First-principles data

BaCaCuAl (R3m) was studied in HSE06, where its density of states within about 0.2 eV of the Fermi energy equals 0.682 states/eV per atom and its average Fermi velocity equals 3.903 10⁵ m/s.